Calculated properties

r²SCAN+rVV10 gives PaIBr6 (C2/m) a hole mass along the b-axis of 3.3 m₀, a hole mass 5° off the ab-plane normal of 3.8 m₀ and a hole effective mass m_h* at 5° from [100] of 16 m₀.
r²SCAN+rVV10 gives C₁₆H₁₄BrNO₄ (P2₁) a hole mass along the b-axis of 4.0 m₀ and a hole effective mass at 7° from the c axis of 18 m₀.
r²SCAN+U predicts that AlFeLi₄O₆ (C2) has a hole mass 2° off [101] of 1.4 m₀, a hole mass along the b-axis of 3.4 m₀ and a hole mass 4° off [10−1] of 3.8 m₀.
r²SCAN+U predicts that Co₂O₉Sr₃Ta (C2) has a hole mass 12° off [10−1] of 0.47 m₀, a hole mass along the b-axis of 1.5 m₀ and a hole mass 7° off [101] of 4.7 m₀.